Simulation summary

HgTe (P3$_2$21, no. 154) | r2SCAN+rVV10 | lowest q = 0 optical phonon frequency ν$_{opt}$ (minus sign if imaginary) 23.48 1/cm
ordered W$_{0.5}$Mo$_{0.5}$O$_3$ (P4cc, no. 103), -2.4% biaxial strain parallel to (001) | PBEsol | lowest q = 0 optical phonon frequency ν$_{opt}$ (minus sign if imaginary) -88.41 1/cm
rutile TiO$_2$ | PBEsol | lowest q = 0 optical phonon frequency ν$_{opt}$ (minus sign if imaginary) 89.42 1/cm
Sr$_2$HfGeO$_6$ (Fm$\bar{3}$m, no. 225) | PBE | lowest q = 0 optical phonon frequency ν$_{opt}$ (minus sign if imaginary) -94.10 1/cm | mean clamped-ion dielectric constant 4.308 | orientationally averaged refractive index in the long-wavelength limit 2.075 | birefringence n$_∥$ − n$_⊥$ relative to the optic axis 0.000
AgCuAu (I4mm, no. 107) | PET-OMAD-S (machine-learned potential) | lowest q = 0 optical phonon frequency ν$_{opt}$ (minus sign if imaginary) 86.80 1/cm
NaAgSe (P4/nmm, no. 129), -0.75% biaxial strain parallel to (001) | MACE-MPA-0 (machine-learned potential) | lowest q = 0 optical phonon frequency ν$_{opt}$ (minus sign if imaginary) 61.68 1/cm
Zn$_2$Ta$_2$O$_7$ (Fd$\bar{3}$m, no. 227) | MACE-MPA-0+D3(BJ) (machine-learned potential) | lowest q = 0 optical phonon frequency ν$_{opt}$ (minus sign if imaginary) -121.3 1/cm
w-AlN, -2.4% biaxial strain parallel to (10$\bar{1}$0) | r2SCAN+D3(BJ) | lowest q = 0 optical phonon frequency ν$_{opt}$ (minus sign if imaginary) 249.0 1/cm | mean clamped-ion dielectric constant 4.146 [experimental value: unstrained AlN (P63mc): electronic permittivity = 4.6]
MoSnO$_4$ (Pmn2$_1$, no. 31) | CHGNet 0.3.0 (machine-learned potential) | lowest q = 0 optical phonon frequency ν$_{opt}$ (minus sign if imaginary) -226.4 1/cm
CaLa$_3$As$_3$S (P$\bar{6}$m2, no. 187) | PBEsol | lowest q = 0 optical phonon frequency ν$_{opt}$ (minus sign if imaginary) -35.76 1/cm
TiSiO$_4$ (P6$_3$mc, no. 186) | r2SCAN+rVV10 | lowest q = 0 optical phonon frequency ν$_{opt}$ (minus sign if imaginary) -42.50 1/cm
CsCaH3 (Pm-3m), +2% biaxial strain in the (111) plane | LDA | lowest q = 0 optical phonon frequency ν$_{opt}$ (minus sign if imaginary) 110.0 1/cm | mean clamped-ion dielectric constant 3.773 | orientationally averaged refractive index in the long-wavelength limit 1.942 | birefringence n$_∥$ − n$_⊥$ relative to the optic axis 0.004
CsPbFBr$_2$ (P4/mmm, no. 123) | SevenNet-l3i5 (machine-learned potential) | lowest q = 0 optical phonon frequency ν$_{opt}$ (minus sign if imaginary) 15.47 1/cm
cubic perovskite RbTaO$_3$ | PBE | lowest q = 0 optical phonon frequency ν$_{opt}$ (minus sign if imaginary) -145.8 1/cm | mean clamped-ion dielectric constant 5.754 | orientationally averaged refractive index in the long-wavelength limit 2.399 | birefringence n$_∥$ − n$_⊥$ relative to the optic axis 0.000
AlPb$_2$TaO$_6$ (Pmm2, no. 25) | PBEsol | lowest q = 0 optical phonon frequency ν$_{opt}$ (minus sign if imaginary) 14.04 1/cm
CuAuSn$_8$ (C222, no. 21) | PET-OMat-S (machine-learned potential) | lowest q = 0 optical phonon frequency ν$_{opt}$ (minus sign if imaginary) 36.30 1/cm
AuCuSn2 (P-3m1) | PET-OMAD-S (machine-learned potential) | lowest q = 0 optical phonon frequency ν$_{opt}$ (minus sign if imaginary) 81.39 1/cm
A15 Mo3Al (Pm-3n) | EAM (force field) | lowest q = 0 optical phonon frequency ν$_{opt}$ (minus sign if imaginary) 158.2 1/cm
CdZn3S3Se (R3m), -1.5% uniaxial strain along [0001], other dimensions held | PBEsol | lowest q = 0 optical phonon frequency ν$_{opt}$ (minus sign if imaginary) 58.38 1/cm | mean clamped-ion dielectric constant 6.493 | orientationally averaged refractive index in the long-wavelength limit 2.548
V6AlSiC4 (P-6m2) | PET-OMat-S (machine-learned potential) | lowest q = 0 optical phonon frequency ν$_{opt}$ (minus sign if imaginary) 87.70 1/cm
CdI2-type HfSe$_2$, (0001)-plane biaxial strain: -1.5%, cell clamped out of plane | PBE+D3(BJ) | lowest q = 0 optical phonon frequency ν$_{opt}$ (minus sign if imaginary) 92.91 1/cm
KAgO (F-43m) | PBE | lowest q = 0 optical phonon frequency ν$_{opt}$ (minus sign if imaginary) 64.41 1/cm
ScInAlN$_3$ (I4mm, no. 107) | PET-MAD-S 1.6+D3(BJ) (machine-learned potential) | lowest q = 0 optical phonon frequency ν$_{opt}$ (minus sign if imaginary) -145.2 1/cm
ZnGeN2 (R3m) | PBE | lowest q = 0 optical phonon frequency ν$_{opt}$ (minus sign if imaginary) 125.5 1/cm
rhombohedral Bi (R-3m) | PET-OMAD-S (machine-learned potential) | lowest q = 0 optical phonon frequency ν$_{opt}$ (minus sign if imaginary) 64.24 1/cm
Au2Pb (Fd-3m), +2% biaxial strain in the (001) plane, other dimensions held | EAM (force field) | lowest q = 0 optical phonon frequency ν$_{opt}$ (minus sign if imaginary) 40.11 1/cm
WSTe (R3m, no. 160), -0.5% biaxial strain parallel to (0001) | optB88-vdW | lowest q = 0 optical phonon frequency ν$_{opt}$ (minus sign if imaginary) 147.9 1/cm
WC-type NbN (P-6m2), -0.8% biaxial strain in the (10-10) plane | PET-OMat-S (machine-learned potential) | lowest q = 0 optical phonon frequency ν$_{opt}$ (minus sign if imaginary) 526.7 1/cm
ordered Ga$_{0.5}$Al$_{0.5}$Sb (R3m, no. 160), -1% biaxial strain parallel to (0001) | PBEsol | lowest q = 0 optical phonon frequency ν$_{opt}$ (minus sign if imaginary) 43.90 1/cm
MgCdPb2O4 (Pm), +5.4% shear strain between [001] and [010] | PBE | lowest q = 0 optical phonon frequency ν$_{opt}$ (minus sign if imaginary) 45.93 1/cm | mean clamped-ion dielectric constant 4.772 | orientationally averaged refractive index in the long-wavelength limit 2.184
LiCdPO$_4$ (I$\bar{4}$, no. 82), -0.8% biaxial strain parallel to (110) | PBE | lowest q = 0 optical phonon frequency ν$_{opt}$ (minus sign if imaginary) 130.8 1/cm | mean clamped-ion dielectric constant 2.783 | orientationally averaged refractive index in the long-wavelength limit 1.668
PbRu$_2$SnO$_6$ (P4/mmm, no. 123) | SevenNet-0 (machine-learned potential) | lowest q = 0 optical phonon frequency ν$_{opt}$ (minus sign if imaginary) -188.6 1/cm